{"compound": "LaAl3Te6", "space_group": "Cc", "method": "r2SCAN+rVV10", "net magnetic moment μ [Bohr magnetons per atom]": 0.00}
{"compound": "V3In2Sn5", "space_group": "C2/m", "method": "r2SCAN meta-GGA", "formation energy per atom [eV atom⁻¹]": -0.04}
{"compound": "FeN", "space_group": "F-43m", "method": "r2SCAN meta-GGA", "mass density [g/cc]": 5.30, "E_hull (compound itself excluded from the hull) [meV/atom]": -106, "cohesive energy [eV atom⁻¹]": 4.88}
{"compound": "Al4Ge3", "space_group": "R-3m", "method": "r2SCAN meta-GGA", "volume per atom [Å³/atom]": 21.8}
{"compound": "Nb3SbS6", "space_group": "R-3m", "method": "r2SCAN+rVV10", "mass density [g/cc]": 5.03, "E_hull (compound itself excluded from the hull) [meV/atom]": 114, "cohesive energy [eV atom⁻¹]": 5.17, "density of states at the Fermi level [per eV per atom]": 0.55}
{"compound": "Nd2TiVO6", "space_group": "C2/c", "method": "r2SCAN meta-GGA", "volume per atom [Å³/atom]": 11.9}
{"compound": "Al3TiO5N", "space_group": "P1", "method": "r2SCAN meta-GGA", "shear modulus [GPa]": 134, "tensile modulus [GPa]": 339}
{"compound": "InSbO3", "space_group": "R-3", "method": "r2SCAN+rVV10", "volume per atom [Å³/atom]": 16.6}
{"compound": "CaRuSiO5", "space_group": "C2/c", "method": "r2SCAN meta-GGA", "max. atomic moment [μB]": 0.85, "magnetisation μ0M [T]": 0.00, "E(lowest non-FM order) − E(FM) [meV per magnetic atom]": -135}
{"compound": "CoAl2Si", "space_group": "Pna21", "method": "r2SCAN meta-GGA", "net magnetic moment μ [Bohr magnetons per atom]": 0.00}
{"compound": "SrMnO(BO3)", "space_group": "Pnma", "method": "r2SCAN+U", "volume per atom [Å³/atom]": 11.8}
{"compound": "Na2OsF7", "space_group": "P-1", "method": "r2SCAN+rVV10", "remark": "the magnetic order is undecided", "max. atomic moment [μB]": 1.42, "magnetisation μ0M [T]": 0.08, "E(lowest non-FM order) − E(FM) [meV per magnetic atom]": 0.0}
{"compound": "TiV2O4", "space_group": "Imma", "method": "r2SCAN+U", "net magnetic moment μ [Bohr magnetons per atom]": 0.00}
{"compound": "Mn3CdN", "space_group": "Pm-3m", "method": "r2SCAN meta-GGA", "remark": "the magnetic order is undecided", "max. atomic moment [μB]": 3.19, "magnetisation μ0M [T]": 1.83, "magnitude of the spin polarisation of the Fermi-level density of states [%]": 52, "E(lowest non-FM order) − E(FM) [meV per magnetic atom]": 4}
{"compound": "CsEuMgF6", "space_group": "Imma", "method": "r2SCAN+rVV10", "remark": "the magnetic order is undecided", "net magnetic moment μ [Bohr magnetons per atom]": 0.67}
{"compound": "TiMn7Co16Si8", "space_group": "Fm-3m", "method": "r2SCAN meta-GGA", "mass density [g/cc]": 7.56, "E_hull (compound itself excluded from the hull) [meV/atom]": -3, "cohesive energy [eV atom⁻¹]": 4.90, "density of states at the Fermi level [per eV per atom]": 0.21}